First-principles data

## amorphous Si3N4 film surface with NH2 and NH site densities of 4.3 and 4.3 nm⁻², respectively, reaction [CHO2]* + Mo(CO)6 → [CHO2]Mo(CO)5* + CO at a full inhibitor layer of HCOOH (bound by HCOOH + NH2* → CHO2* + NH3; 4.3 per nm²), less one molecule per cell,, supercell area 1.16 nm², p_gas = 10 Pa
transition-state theory on ωB97M-V//r2SCAN+rVV10 results
remark: not checked against measurements; its edge-sharing tetrahedra may be unusually reactive; one patch of a glass that a learned potential made; the slab has a lower form; with estimated vibrations
log10 of the net rate per site in s⁻¹ at 150 °C, for this reaction in the absence of competing ones: -6.7
log10 of the net rate per site in s⁻¹ at 250 °C, for this reaction in the absence of competing ones: -5.3
log10 of the net rate per site in s⁻¹ at 350 °C, for this reaction in the absence of competing ones: -4.3